Relaxed structures from a DFT study of N on O's site next to Zn on Ga's site in Ga2O3 (C2/m)

They can include metastable forms and reference structures, such as a clean host or a free molecule. Learned potentials proposed many of the starting structures, and made any amorphous part.

A periodic cell (Ga67NO101Zn), relaxed in HSE06:
170
Lattice="-3.3664 -4.563 -11.2802 -1.3865 -12.168 5.6401 -10.8923 6.084 -5.6401" pbc="T T T"
Ga -13.554 1.515 -15.273
O -13.101 -4.575 -13.477
O -13.107 -1.531 -13.488
O -13.122 1.507 -13.495
Ga -10.213 -3.04 -12.945
Ga -10.182 0.012 -12.943
O -9.223 -4.562 -12.653
O -9.208 -1.535 -12.664
Ga -13.438 -6.094 -12.311
Ga -13.429 -3.05 -12.322
Ga -13.436 -0.008 -12.327
O -5.407 -4.573 -11.652
O -11.551 -0.004 -11.655
O -11.55 -6.095 -11.612
O -11.55 -3.049 -11.642
O -13.608 -7.597 -10.917
O -7.465 -6.085 -10.907
O -13.588 -4.583 -10.893
O -7.459 -3.056 -10.917
O -13.597 -1.532 -10.918
Ga -11.726 1.538 -10.259
Ga -11.715 -10.626 -10.207
Ga -11.726 -7.624 -10.202
Ga -5.57 -6.088 -10.231
Ga -11.706 -4.581 -10.198
Ga -5.566 -3.047 -10.235
Ga -11.708 -1.518 -10.245
O -9.806 -7.612 -9.858
O -3.653 -6.089 -9.926
O -9.792 -4.566 -9.908
O -9.798 -1.528 -9.917
O -9.799 1.518 -9.924
Ga -8.815 -9.135 -9.607
Ga -8.813 -6.091 -9.615
Ga -8.806 -3.045 -9.625
Ga -8.81 -0.01 -9.639
O -12.064 -12.167 -9.081
O -12.05 -9.121 -9.109
O -5.907 -7.608 -9.071
O -5.905 -4.57 -9.077
O -12.047 -3.041 -9.074
O -5.9 -1.532 -9.071
O -12.043 0.012 -9.086
O -11.972 3.08 -9.064
O -11.988 -6.112 -8.997
O -8.296 -12.198 -7.857
O -8.363 0.011 -7.856
O -8.368 -9.111 -7.831
O -8.402 -6.102 -7.828
O -8.349 -3.034 -7.849
Ga -5.451 -13.693 -7.299
Ga -5.443 -10.659 -7.301
Zn -11.582 -9.119 -7.255
Ga -5.438 -7.616 -7.299
Ga -5.437 -4.566 -7.303
Ga -11.591 -3.038 -7.299
Ga -5.458 -1.523 -7.295
Ga -11.599 0.002 -7.309
Ga -11.585 3.045 -7.28
Ga -11.581 -6.097 -7.204
O -4.455 -12.178 -7.016
O -10.535 -10.716 -6.985
O -4.453 -9.139 -7.007
O -4.46 -6.093 -7.013
O -10.599 -4.545 -6.994
O -4.465 -3.041 -7.007
O -10.606 -1.514 -7.014
O -10.61 1.519 -7.004
O -10.591 4.563 -7.031
Ga -8.683 -13.698 -6.689
Ga -8.678 -10.674 -6.703
Ga -8.675 -4.551 -6.689
Ga -2.557 -3.058 -6.711
Ga -8.693 -1.512 -6.691
Ga -8.703 1.531 -6.706
Ga -8.656 -7.615 -6.641
N -10.638 -7.569 -6.385
O -6.788 -13.71 -6.001
O -6.779 -10.671 -6.009
O -6.78 -7.604 -6
O -13.008 -6.061 -5.994
O -6.777 -4.541 -6.014
O -6.806 -1.508 -6.001
O -6.826 1.547 -6.025
O -13.053 -9.119 -5.931
O -8.828 -12.204 -5.264
O -8.759 -9.187 -5.252
O -2.739 -4.588 -5.268
O -8.849 -3.025 -5.274
O -2.806 -1.479 -5.264
O -8.861 0.005 -5.278
O -8.862 3.046 -5.301
O -8.753 -5.998 -5.245
O -10.964 -7.58 -4.9
Ga -13.256 -7.624 -4.661
Ga -6.955 -12.178 -4.591
Ga -6.921 -9.138 -4.581
Ga -6.918 -6.071 -4.578
Ga -6.97 -3.036 -4.594
Ga -6.992 0.01 -4.589
Ga -6.971 3.055 -4.598
O -5.039 -15.219 -4.275
O -5.042 -12.173 -4.269
O -5.024 -9.125 -4.27
O -5.03 -6.089 -4.261
O -11.177 -4.553 -4.298
O -5.066 -3.043 -4.255
O -11.19 -1.511 -4.273
O -5.089 0.026 -4.26
O -11.186 1.522 -4.267
Ga -10.134 -9.185 -4.055
Ga -4.057 -13.696 -3.978
Ga -4.055 -10.655 -3.977
Ga -4.036 -7.605 -3.974
Ga -10.119 -6.011 -4.035
Ga -4.063 -4.556 -3.973
Ga -10.199 -3.022 -3.984
Ga -4.129 -1.503 -3.959
Ga -10.199 0.004 -3.972
Ga -10.193 3.039 -3.982
O -7.279 -10.653 -3.429
O -7.279 -7.603 -3.433
O -7.277 -4.552 -3.426
O -7.304 -1.517 -3.423
O -7.323 1.533 -3.44
O -9.809 -9.087 -2.271
O -9.797 -6.115 -2.261
O -3.633 -13.68 -2.197
O -3.618 -10.638 -2.2
O -3.59 -7.6 -2.199
O -3.596 -4.55 -2.199
O -9.74 -3.046 -2.211
O -3.606 -1.516 -2.203
O -3.585 1.507 -2.21
Ga -6.847 -10.635 -1.653
Ga -6.833 -7.595 -1.656
Ga -6.827 -4.555 -1.653
Ga -6.851 -1.518 -1.644
O -5.877 -12.159 -1.36
O -5.851 -9.119 -1.364
O -5.839 -6.078 -1.372
O -11.985 -4.566 -1.378
O -5.852 -3.031 -1.342
Ga -3.978 -12.153 -1.056
Ga -10.073 -4.566 -1.055
Ga -3.939 -9.118 -1.039
Ga -10.076 -7.601 -1.042
Ga -3.932 -6.077 -1.041
Ga -3.938 -3.037 -1.036
Ga -3.941 0 -1.039
O -2.048 -9.126 -0.365
O -8.196 -7.604 -0.383
O -2.046 -6.079 -0.366
O -8.197 -4.578 -0.402
O -2.046 -3.039 -0.359
O -10.243 -6.087 0.334
O -4.115 -10.634 0.382
O -4.095 -7.606 0.366
O -4.1 -4.56 0.373
Ga -2.215 -10.651 1.037
Ga -2.211 -7.608 1.047
Ga -2.209 -4.566 1.05
O -6.446 -9.118 1.37
O -6.422 -6.094 1.359
Ga -5.464 -10.636 1.665
Ga -5.44 -7.61 1.665
O -2.426 -12.217 2.182
O -2.528 -9.14 2.202
O -2.542 -6.087 2.205
Ga -2.075 -12.172 3.985

A periodic cell (Ga67NO101Zn, charge -1, net moment 1 μB), relaxed in HSE06:
170
Lattice="-3.3664 -4.563 -11.2802 -1.3865 -12.168 5.6401 -10.8923 6.084 -5.6401" pbc="T T T"
Ga -13.555 1.517 -15.262
O -13.1 -4.568 -13.491
O -13.106 -1.526 -13.488
O -13.104 1.515 -13.485
Ga -10.21 -3.052 -12.942
Ga -10.211 -0.018 -12.944
O -9.214 -4.566 -12.656
O -9.223 -1.537 -12.649
Ga -13.438 -6.089 -12.331
Ga -13.452 -3.047 -12.331
Ga -13.451 -0.005 -12.327
O -11.559 -3.045 -11.652
O -11.547 -6.091 -11.649
O -5.403 -4.563 -11.647
O -11.56 -0.013 -11.648
O -13.596 -7.609 -10.922
O -7.459 -6.082 -10.92
O -13.607 -4.562 -10.924
O -7.463 -3.05 -10.908
O -13.613 -1.523 -10.92
Ga -11.714 -10.656 -10.239
Ga -11.709 -7.607 -10.226
Ga -5.569 -6.083 -10.225
Ga -11.717 -4.557 -10.241
Ga -5.557 -3.036 -10.238
Ga -11.72 -1.518 -10.24
Ga -11.719 1.521 -10.237
O -3.647 -6.087 -9.922
O -9.808 -4.555 -9.934
O -9.806 -1.522 -9.911
O -9.812 1.512 -9.905
O -9.797 -7.605 -9.836
Ga -8.796 -9.145 -9.604
Ga -8.797 -6.064 -9.607
Ga -8.814 -3.042 -9.612
Ga -8.81 -0.003 -9.626
O -12.061 -12.18 -9.08
O -12.073 -9.145 -9.09
O -5.89 -7.605 -9.072
O -12.073 -6.067 -9.091
O -5.869 -4.551 -9.086
O -12.061 -3.032 -9.082
O -5.89 -1.521 -9.074
O -12.063 0.003 -9.079
O -12.04 3.05 -9.076
O -8.233 -9.252 -7.894
O -8.233 -5.959 -7.897
O -8.353 -12.194 -7.835
O -8.352 -3.016 -7.842
O -8.355 0.007 -7.848
Ga -5.448 -13.69 -7.299
Ga -5.458 -10.652 -7.301
Ga -11.609 -9.149 -7.305
Ga -5.466 -7.607 -7.281
Ga -11.607 -6.062 -7.306
Ga -5.456 -4.562 -7.302
Ga -11.595 -3.025 -7.307
Ga -5.444 -1.52 -7.298
Ga -11.598 0.008 -7.306
Ga -11.591 3.045 -7.3
O -4.456 -12.173 -7.018
O -10.613 -10.675 -7.021
O -4.464 -9.132 -7.022
N -10.609 -7.606 -7.009
O -4.464 -6.083 -7.021
O -10.611 -4.536 -7.024
O -4.456 -3.04 -7.012
O -10.608 -1.506 -7.016
O -10.607 1.524 -7.012
O -10.6 4.563 -7.024
Zn -8.64 -7.605 -6.76
Ga -8.691 -13.694 -6.672
Ga -8.683 -10.641 -6.682
Ga -8.681 -4.569 -6.686
Ga -2.552 -3.047 -6.684
Ga -8.689 -1.515 -6.684
Ga -8.69 1.524 -6.693
O -6.786 -13.705 -6
O -6.768 -10.692 -5.989
O -12.958 -9.152 -5.996
O -12.955 -6.058 -5.995
O -6.768 -4.52 -5.992
O -6.787 -1.502 -6.004
O -6.794 1.525 -6.006
O -6.73 -7.607 -5.936
O -8.846 -12.204 -5.268
O -2.72 -4.569 -5.274
O -8.843 -3.008 -5.276
O -2.705 -1.517 -5.272
O -8.849 0.006 -5.278
O -8.851 3.037 -5.281
O -8.816 -9.263 -5.224
O -8.815 -5.95 -5.226
Ga -6.947 -12.164 -4.593
Ga -6.968 -9.123 -4.598
Ga -13.09 -7.605 -4.603
Ga -6.969 -6.088 -4.598
Ga -6.95 -3.044 -4.599
Ga -6.954 -0.002 -4.598
Ga -6.961 3.038 -4.598
O -11.151 -7.607 -4.356
O -5.025 -15.21 -4.273
O -5.025 -12.178 -4.263
O -5.041 -9.132 -4.251
O -5.044 -6.078 -4.252
O -11.193 -4.558 -4.266
O -5.032 -3.027 -4.261
O -11.178 -1.527 -4.277
O -5.039 0.007 -4.263
O -11.179 1.517 -4.278
Ga -4.037 -13.693 -3.975
Ga -4.053 -10.649 -3.977
Ga -10.179 -9.143 -4.001
Ga -4.066 -7.604 -3.98
Ga -10.176 -6.073 -4.002
Ga -4.063 -4.558 -3.976
Ga -10.188 -3.047 -3.99
Ga -4.046 -1.511 -3.975
Ga -10.196 -0.005 -3.984
Ga -10.195 3.037 -3.983
O -7.258 -10.661 -3.418
O -7.314 -7.605 -3.417
O -7.258 -4.546 -3.42
O -7.285 -1.519 -3.436
O -7.298 1.516 -3.439
O -3.59 -13.691 -2.197
O -3.599 -10.644 -2.198
O -9.759 -9.124 -2.212
O -3.6 -7.601 -2.202
O -9.753 -6.088 -2.213
O -3.596 -4.555 -2.202
O -9.734 -3.046 -2.212
O -3.592 -1.518 -2.201
O -3.597 1.517 -2.197
Ga -6.823 -10.648 -1.65
Ga -6.835 -7.603 -1.657
Ga -6.824 -4.56 -1.651
Ga -6.834 -1.524 -1.661
O -5.84 -12.171 -1.353
O -5.847 -9.121 -1.353
O -5.844 -6.085 -1.362
O -11.985 -4.563 -1.371
O -5.846 -3.036 -1.335
Ga -10.074 -7.606 -1.056
Ga -10.069 -4.566 -1.054
Ga -3.932 -12.166 -1.041
Ga -3.935 -9.12 -1.041
Ga -3.933 -6.079 -1.043
Ga -3.929 -3.038 -1.037
Ga -3.932 -0.001 -1.037
O -2.047 -9.114 -0.366
O -8.188 -7.609 -0.368
O -2.046 -6.08 -0.369
O -8.179 -4.562 -0.367
O -2.039 -3.039 -0.362
O -4.101 -10.635 0.374
O -4.098 -7.6 0.374
O -10.236 -6.091 0.354
O -4.094 -4.559 0.36
Ga -2.207 -10.646 1.047
Ga -2.202 -7.61 1.043
Ga -2.207 -4.564 1.055
O -6.436 -9.123 1.377
O -6.44 -6.092 1.353
Ga -5.443 -10.638 1.67
Ga -5.443 -7.602 1.674
O -2.531 -12.175 2.205
O -2.543 -9.128 2.207
O -2.511 -6.096 2.195
Ga -2.081 -12.166 3.98

A periodic cell (Ga67NO101Zn, charge -2), relaxed in HSE06:
170
Lattice="-3.3664 -4.563 -11.2802 -1.3865 -12.168 5.6401 -10.8923 6.084 -5.6401" pbc="T T T"
Ga -13.564 -1.516 -15.251
Ga -13.571 1.52 -15.245
O -13.096 -4.559 -13.483
O -13.114 -1.526 -13.475
O -13.133 1.486 -13.473
Ga -10.203 -3.038 -12.937
Ga -10.206 0.004 -12.935
O -9.224 -4.562 -12.644
O -9.217 -1.516 -12.644
Ga -13.436 -6.08 -12.315
Ga -13.44 -3.046 -12.316
Ga -13.456 -0.007 -12.306
O -11.548 -6.076 -11.638
O -5.426 -4.574 -11.63
O -11.547 -3.037 -11.645
O -11.545 -0.024 -11.64
O -13.6 -7.6 -10.92
O -7.472 -6.094 -10.912
O -13.602 -4.558 -10.926
O -7.465 -3.044 -10.914
O -13.612 -1.531 -10.907
Ga -11.716 -10.644 -10.23
Ga -11.719 -7.595 -10.205
Ga -5.581 -6.092 -10.238
Ga -11.711 -4.565 -10.209
Ga -5.584 -3.053 -10.234
Ga -11.701 -1.511 -10.238
Ga -11.704 1.542 -10.239
O -9.792 -7.61 -9.922
O -3.668 -6.088 -9.9
O -9.785 -4.559 -9.92
O -9.779 -1.519 -9.909
O -9.774 1.51 -9.904
Ga -8.811 -9.13 -9.623
Ga -8.818 -6.086 -9.614
Ga -8.803 -3.043 -9.613
Ga -8.789 -0.003 -9.617
O -12.063 -12.163 -9.067
O -12.022 -9.133 -9.077
O -5.908 -7.62 -9.085
O -12.007 -6.078 -9.062
O -5.928 -4.579 -9.074
O -12.011 -3.024 -9.085
O -5.91 -1.53 -9.085
O -12.026 0.007 -9.076
O -12.003 3.049 -9.079
O -8.347 -12.172 -7.855
O -8.333 -9.135 -7.855
O -8.33 -6.087 -7.851
O -8.328 -3.039 -7.845
O -8.332 0.002 -7.841
Ga -5.45 -10.658 -7.314
Ga -11.591 -9.121 -7.292
Ga -5.466 -7.62 -7.305
Ga -5.47 -4.576 -7.3
Ga -11.584 -3.04 -7.299
Ga -5.433 -1.514 -7.301
Ga -11.576 0.006 -7.301
Ga -11.578 3.051 -7.312
Ga -11.646 -6.081 -7.223
O -4.456 -12.172 -7.014
O -10.59 -10.652 -7.02
O -4.465 -9.134 -7.027
O -10.578 -7.615 -7.043
O -4.486 -6.101 -7.007
O -10.576 -4.55 -7.044
O -4.491 -3.063 -7.015
O -10.582 -1.511 -7.021
O -10.588 1.528 -7.002
O -10.597 4.567 -6.972
Ga -8.684 -13.689 -6.69
Ga -8.683 -10.652 -6.694
Ga -8.7 -7.607 -6.696
Ga -8.699 -4.566 -6.691
Ga -2.555 -3.037 -6.677
Ga -8.676 -1.521 -6.684
Ga -8.675 1.521 -6.677
O -6.792 -13.693 -6.02
O -6.795 -10.658 -6.02
O -12.922 -9.211 -6.014
O -6.814 -7.61 -6.015
O -6.814 -4.572 -6.002
O -6.794 -1.522 -5.999
O -6.792 1.529 -5.995
N -12.924 -6.085 -5.913
O -8.839 -12.176 -5.281
O -8.849 -9.14 -5.28
O -8.86 -6.086 -5.282
O -2.721 -4.621 -5.263
O -8.848 -3.029 -5.276
O -8.838 0.01 -5.275
O -8.849 3.046 -5.261
O -2.737 -1.718 -5.219
Ga -6.947 -12.174 -4.595
Ga -6.973 -9.125 -4.6
Ga -13.121 -7.539 -4.644
Ga -6.981 -6.08 -4.598
Ga -6.973 -3.039 -4.593
Ga -6.937 0.004 -4.599
Ga -6.965 3.046 -4.586
O -5.068 -15.233 -4.305
O -5.036 -12.169 -4.285
O -5.07 -9.108 -4.323
O -5.069 -6.083 -4.272
O -11.163 -1.506 -4.271
O -5.033 0 -4.256
O -11.175 1.524 -4.27
O -11.163 -7.622 -4.212
O -11.163 -4.544 -4.218
O -5.085 -3.059 -4.245
Ga -4.069 -13.713 -3.991
Ga -4.071 -10.625 -3.994
Ga -10.187 -9.131 -3.966
Ga -4.075 -7.603 -3.976
Ga -10.213 -6.082 -3.981
Ga -4.069 -4.565 -3.986
Ga -10.19 -3.033 -3.969
Ga -4.058 -1.542 -3.985
Ga -10.18 0.008 -3.978
O -7.298 -10.645 -3.446
O -7.318 -7.6 -3.442
O -7.328 -4.562 -3.435
O -7.303 -1.51 -3.433
O -7.299 1.52 -3.43
O -3.558 -13.833 -2.277
O -3.556 -10.504 -2.283
O -9.721 -9.13 -2.187
O -3.626 -7.572 -2.208
O -9.73 -6.08 -2.196
O -3.615 -4.557 -2.208
O -9.717 -3.027 -2.195
O -3.637 -1.53 -2.194
O -3.63 1.524 -2.195
Ga -6.821 -10.657 -1.662
Ga -6.856 -7.597 -1.666
Ga -6.859 -4.557 -1.664
Ga -6.845 -1.517 -1.658
O -5.868 -12.169 -1.392
O -5.875 -9.108 -1.383
O -5.871 -6.074 -1.376
O -5.867 -3.043 -1.369
O -11.979 -4.563 -1.35
Zn -3.832 -12.168 -1.131
Ga -3.94 -0.003 -1.055
Ga -3.938 -9.131 -1.044
Ga -10.075 -7.597 -1.043
Ga -3.945 -6.079 -1.045
Ga -10.07 -4.556 -1.044
Ga -3.946 -3.043 -1.045
O -2.026 -9.04 -0.384
O -8.192 -7.594 -0.358
O -2.033 -6.057 -0.375
O -8.19 -4.561 -0.359
O -2.04 -3.041 -0.374
O -4.122 -10.451 0.416
O -4.1 -7.549 0.361
O -10.241 -6.08 0.381
O -4.1 -4.555 0.359
Ga -2.227 -10.714 0.993
Ga -2.194 -7.626 1.028
Ga -2.197 -4.572 1.029
O -6.461 -9.109 1.395
O -6.432 -6.086 1.368
Ga -5.439 -7.608 1.647
Ga -5.438 -10.629 1.653
O -2.499 -9.131 2.191
O -2.528 -6.091 2.19
O -2.632 -12.168 2.286
Ga -2.086 -12.166 4.002
Ga -2.076 -9.135 3.96

A periodic cell (Ga67NO101Zn), relaxed in DD-r2SCAN (26.5% exact exchange):
170
Lattice="-3.3153 -4.5262 -11.2031 -1.3831 -12.0698 5.6015 -10.7797 6.0349 -5.6015" pbc="T T T"
Ga -13.39 1.502 -15.168
O -12.943 -4.538 -13.387
O -12.949 -1.519 -13.397
O -12.965 1.494 -13.403
Ga -10.096 -3.015 -12.859
Ga -10.067 0.012 -12.857
O -9.108 -4.525 -12.571
O -9.094 -1.522 -12.582
Ga -13.286 -6.046 -12.23
Ga -13.277 -3.026 -12.238
Ga -13.284 -0.008 -12.243
O -5.331 -4.536 -11.568
O -11.414 -3.026 -11.56
O -11.416 -0.006 -11.572
O -11.415 -6.046 -11.533
O -13.461 -7.536 -10.85
O -7.375 -6.037 -10.837
O -13.441 -4.546 -10.825
O -7.37 -3.031 -10.848
O -13.449 -1.52 -10.848
Ga -5.498 -6.039 -10.162
Ga -5.495 -3.023 -10.166
Ga -11.578 -1.507 -10.177
Ga -11.595 1.523 -10.19
Ga -11.587 -10.543 -10.141
Ga -11.596 -7.563 -10.139
Ga -11.577 -4.544 -10.133
O -3.6 -6.04 -9.856
O -9.689 1.505 -9.857
O -9.697 -7.552 -9.789
O -9.681 -4.53 -9.839
O -9.687 -1.517 -9.847
Ga -8.699 -3.021 -9.56
Ga -8.703 -0.011 -9.574
Ga -8.709 -9.063 -9.541
Ga -8.706 -6.043 -9.55
O -11.932 -9.049 -9.052
O -11.941 -12.07 -9.02
O -5.841 -7.546 -9.009
O -5.84 -4.533 -9.015
O -11.923 -3.018 -9.014
O -5.834 -1.52 -9.01
O -11.919 0.01 -9.024
O -11.844 3.055 -9.004
O -11.867 -6.062 -8.942
O -8.193 -12.099 -7.804
O -8.266 -9.037 -7.778
O -8.301 -6.055 -7.775
O -8.247 -3.011 -7.797
O -8.259 0.01 -7.805
Ga -5.39 -13.582 -7.25
Ga -5.381 -10.573 -7.253
Ga -5.376 -7.555 -7.25
Ga -5.374 -4.53 -7.254
Ga -11.472 -3.014 -7.251
Ga -11.479 0.001 -7.26
Zn -11.469 -9.051 -7.214
Ga -11.466 -6.046 -7.163
Ga -5.396 -1.512 -7.246
Ga -11.466 3.019 -7.231
O -4.396 -12.079 -6.972
O -4.394 -9.065 -6.962
O -4.4 -6.044 -6.968
O -10.483 -4.51 -6.952
O -4.405 -3.016 -6.963
O -10.489 -1.503 -6.97
O -10.493 1.505 -6.96
O -10.476 4.526 -6.985
O -10.419 -10.63 -6.943
Ga -8.579 -10.587 -6.655
Ga -2.516 -3.033 -6.665
Ga -8.605 1.518 -6.662
Ga -8.585 -13.587 -6.643
Ga -8.557 -7.555 -6.594
Ga -8.578 -4.516 -6.643
Ga -8.595 -1.501 -6.647
N -10.528 -7.509 -6.351
O -6.708 -13.6 -5.957
O -6.699 -10.584 -5.964
O -6.699 -7.543 -5.956
O -12.869 -6.011 -5.952
O -6.698 -4.505 -5.97
O -6.726 -1.497 -5.958
O -6.746 1.534 -5.981
O -12.912 -9.049 -5.891
O -8.769 3.02 -5.269
O -8.735 -12.104 -5.233
O -8.668 -9.111 -5.219
O -8.663 -5.953 -5.213
O -2.702 -4.552 -5.236
O -8.756 -3.002 -5.244
O -2.764 -1.47 -5.233
O -8.767 0.004 -5.248
O -10.86 -7.52 -4.86
Ga -6.879 -12.08 -4.561
Ga -6.846 -9.064 -4.55
Ga -13.106 -7.563 -4.634
Ga -6.894 -3.012 -4.564
Ga -6.915 0.009 -4.561
Ga -6.897 3.029 -4.568
Ga -6.844 -6.022 -4.549
O -11.064 -4.517 -4.27
O -4.983 -15.097 -4.244
O -4.986 -12.076 -4.239
O -4.968 -9.052 -4.239
O -4.973 -6.04 -4.229
O -5.009 -3.019 -4.224
O -11.077 -1.499 -4.243
O -5.031 0.024 -4.23
O -11.072 1.51 -4.236
Ga -4.003 -13.587 -3.952
Ga -4.002 -10.57 -3.951
Ga -10.031 -9.108 -4.029
Ga -10.016 -5.967 -4.009
Ga -10.089 -2.999 -3.959
Ga -10.082 3.015 -3.955
Ga -3.982 -7.544 -3.947
Ga -4.009 -4.52 -3.946
Ga -4.071 -1.492 -3.935
Ga -10.088 0.004 -3.947
O -7.209 -10.568 -3.405
O -7.208 -7.542 -3.409
O -7.207 -4.515 -3.403
O -7.234 -1.505 -3.402
O -7.253 1.519 -3.418
O -9.705 -9.014 -2.257
O -3.583 -13.57 -2.184
O -3.569 -10.553 -2.186
O -3.541 -7.538 -2.185
O -9.693 -6.067 -2.247
O -3.546 -4.513 -2.185
O -9.634 -3.023 -2.199
O -3.556 -1.504 -2.19
O -3.535 1.495 -2.196
Ga -6.78 -10.55 -1.643
Ga -6.766 -7.534 -1.645
Ga -6.76 -4.518 -1.644
Ga -6.785 -1.506 -1.636
O -5.814 -12.062 -1.354
O -5.788 -9.045 -1.357
O -5.776 -6.028 -1.366
O -11.866 -4.529 -1.372
O -5.788 -3.006 -1.338
Ga -3.933 -12.056 -1.049
Ga -3.895 -9.045 -1.033
Ga -9.976 -7.54 -1.036
Ga -3.888 -6.028 -1.034
Ga -9.973 -4.53 -1.049
Ga -3.894 -3.012 -1.029
Ga -3.897 0 -1.033
O -2.023 -9.052 -0.36
O -8.113 -7.543 -0.378
O -2.021 -6.03 -0.36
O -8.113 -4.541 -0.398
O -2.021 -3.015 -0.354
O -10.147 -6.039 0.327
O -4.076 -10.549 0.375
O -4.057 -7.544 0.359
O -4.062 -4.523 0.367
Ga -2.195 -10.564 1.028
Ga -2.191 -7.546 1.038
Ga -2.189 -4.528 1.042
O -6.388 -9.044 1.362
O -6.365 -6.045 1.351
Ga -5.408 -10.551 1.653
Ga -5.384 -7.549 1.653
O -2.409 -12.118 2.166
O -2.513 -9.065 2.187
O -2.528 -6.037 2.19
Ga -2.066 -12.074 3.956

A periodic cell (Ga67NO101Zn, charge -1, net moment 1 μB), relaxed in DD-r2SCAN (26.5% exact exchange):
170
Lattice="-3.3153 -4.5262 -11.2031 -1.3831 -12.0698 5.6015 -10.7797 6.0349 -5.6015" pbc="T T T"
Ga -13.397 1.504 -15.157
O -12.947 -4.531 -13.399
O -12.953 -1.514 -13.396
O -12.951 1.502 -13.393
Ga -10.098 -3.028 -12.854
Ga -10.099 -0.019 -12.856
O -9.105 -4.529 -12.572
O -9.114 -1.525 -12.565
Ga -13.291 -6.04 -12.246
Ga -13.304 -3.022 -12.246
Ga -13.304 -0.005 -12.242
O -11.418 -6.042 -11.565
O -5.332 -4.526 -11.564
O -11.429 -3.02 -11.568
O -11.43 -0.013 -11.564
O -13.453 -7.547 -10.852
O -13.464 -4.525 -10.854
O -7.374 -6.033 -10.848
O -7.377 -3.025 -10.837
O -13.471 -1.511 -10.849
Ga -11.589 -10.57 -10.17
Ga -11.585 -7.546 -10.156
Ga -5.502 -6.033 -10.156
Ga -11.592 -4.52 -10.172
Ga -5.49 -3.012 -10.169
Ga -11.595 -1.506 -10.171
Ga -11.594 1.508 -10.168
O -3.6 -6.038 -9.852
O -9.701 -4.519 -9.862
O -9.692 -7.544 -9.766
O -9.7 -1.511 -9.84
O -9.707 1.499 -9.834
Ga -8.708 -0.003 -9.56
Ga -8.693 -9.07 -9.537
Ga -8.695 -6.016 -9.54
Ga -8.71 -3.019 -9.546
O -11.942 -12.081 -9.017
O -11.956 -9.072 -9.029
O -5.828 -7.543 -9.011
O -11.955 -6.018 -9.03
O -5.807 -4.514 -9.024
O -11.942 -3.009 -9.019
O -5.828 -1.509 -9.011
O -11.943 0.002 -9.016
O -11.922 3.025 -9.014
O -8.254 -12.095 -7.782
O -8.132 -9.178 -7.84
O -8.132 -5.911 -7.843
O -8.252 -2.993 -7.789
O -8.256 0.006 -7.794
Ga -5.403 -10.566 -7.252
Ga -11.496 -9.078 -7.257
Ga -11.494 -6.01 -7.258
Ga -5.4 -4.526 -7.253
Ga -11.479 -3 -7.257
Ga -11.482 0.008 -7.257
Ga -11.476 3.02 -7.251
Ga -5.391 -13.579 -7.25
Ga -5.41 -7.546 -7.234
Ga -5.387 -1.508 -7.249
O -4.402 -12.074 -6.973
O -10.5 -10.59 -6.976
O -4.41 -9.058 -6.977
N -10.5 -7.545 -6.971
O -4.41 -6.034 -6.976
O -10.497 -4.499 -6.979
O -4.403 -3.017 -6.966
O -10.495 -1.494 -6.971
O -10.494 1.512 -6.967
O -10.488 4.526 -6.978
Zn -8.543 -7.544 -6.708
Ga -8.597 -13.583 -6.626
Ga -8.59 -10.555 -6.635
Ga -8.587 -4.533 -6.639
Ga -2.518 -3.023 -6.637
Ga -8.595 -1.503 -6.637
Ga -8.596 1.511 -6.646
O -6.711 -13.595 -5.955
O -12.825 -9.079 -5.951
O -12.821 -6.009 -5.951
O -6.712 -1.49 -5.959
O -6.719 1.513 -5.961
O -6.693 -10.605 -5.943
O -6.652 -7.545 -5.89
O -6.692 -4.484 -5.946
O -8.758 -12.105 -5.236
O -8.729 -9.185 -5.193
O -8.728 -5.905 -5.195
O -2.69 -4.532 -5.241
O -8.754 -2.986 -5.244
O -2.675 -1.505 -5.239
O -8.76 0.006 -5.246
O -8.763 3.013 -5.248
Ga -6.877 -12.067 -4.562
Ga -6.897 -9.049 -4.566
Ga -12.962 -7.544 -4.572
Ga -6.898 -6.039 -4.567
Ga -6.88 -3.019 -4.567
Ga -6.884 -0.002 -4.567
Ga -6.891 3.013 -4.567
O -11.045 -7.546 -4.318
O -4.973 -15.087 -4.241
O -4.974 -12.081 -4.231
O -4.99 -9.059 -4.218
O -4.993 -6.029 -4.218
O -11.084 -4.523 -4.234
O -4.982 -3.002 -4.229
O -11.069 -1.515 -4.246
O -4.989 0.008 -4.231
O -11.069 1.505 -4.246
Ga -10.075 -9.069 -3.972
Ga -4.019 -7.543 -3.952
Ga -10.072 -6.026 -3.973
Ga -10.082 -3.024 -3.962
Ga -10.09 -0.005 -3.957
Ga -10.089 3.013 -3.955
Ga -3.988 -13.583 -3.947
Ga -4.005 -10.564 -3.949
Ga -4.015 -4.521 -3.948
Ga -3.998 -1.498 -3.947
O -7.194 -10.576 -3.394
O -7.248 -7.544 -3.393
O -7.194 -4.509 -3.395
O -7.22 -1.507 -3.411
O -7.233 1.504 -3.414
O -3.546 -13.581 -2.182
O -3.555 -10.559 -2.183
O -9.656 -9.051 -2.197
O -3.556 -7.54 -2.188
O -9.65 -6.038 -2.198
O -3.552 -4.518 -2.187
O -9.633 -3.021 -2.197
O -3.548 -1.506 -2.185
O -3.553 1.505 -2.182
Ga -6.763 -10.562 -1.639
Ga -6.774 -7.542 -1.646
Ga -6.763 -4.523 -1.639
Ga -6.774 -1.512 -1.649
O -5.786 -6.036 -1.354
O -11.869 -4.526 -1.365
O -5.783 -12.073 -1.346
O -5.789 -9.048 -1.346
O -5.788 -3.012 -1.329
Ga -3.894 -12.068 -1.033
Ga -3.896 -9.046 -1.034
Ga -9.978 -7.545 -1.048
Ga -3.894 -6.031 -1.035
Ga -9.972 -4.529 -1.046
Ga -3.89 -3.014 -1.029
Ga -3.894 -0.001 -1.029
O -2.026 -9.041 -0.36
O -8.109 -7.548 -0.361
O -2.025 -6.032 -0.363
O -8.1 -4.525 -0.36
O -2.018 -3.015 -0.356
O -10.145 -6.043 0.348
O -4.068 -10.55 0.368
O -4.064 -7.539 0.367
O -4.061 -4.523 0.355
Ga -2.192 -10.561 1.04
Ga -2.185 -7.549 1.035
Ga -2.191 -4.528 1.047
O -6.385 -6.041 1.348
O -6.381 -9.048 1.371
Ga -5.392 -10.551 1.659
Ga -5.391 -7.539 1.663
O -2.522 -12.077 2.19
O -2.532 -9.055 2.192
O -2.499 -6.048 2.18
Ga -2.075 -12.068 3.952
